Calculated properties

formula	symmetry	case	theory	calculated energy band gap [eV]
cadmium metagermanate	C2/c	(001) slab, 10.5 Å slab	HSE	2.94
CdMg4ZnO6	Cm	-	HSE06@PBE	3.41